We ran DFT (PBEsol) on NiAs-type ScTe (P63/mmc) (+1% uniaxial strain along [1-100]) and found that its density of states within about 0.2 eV of the Fermi energy is 0.798 states/eV per atom.
We ran PET-OMAD-S (machine-learned potential) on monoclinic Ag₂HgGeSSe₃ (Cm) (under biaxial strain of +1% in the (001) plane) (remark: without LO-TO splitting) and found that its highest-frequency Γ mode without LO–TO splitting is 334 cm⁻¹.
We ran DFT (PBEsol) on trigonal MgLaCuP₂ (P3m1) and found that its CBM effective mass is 0.47 mₑ.
We ran DFT (PBEsol) on orthorhombic ZnLuNO (Pmma) (remark: doubtful) and found that its ε∞ (isotropic average) is 5.920 and its mean long-wavelength refractive index is 2.433.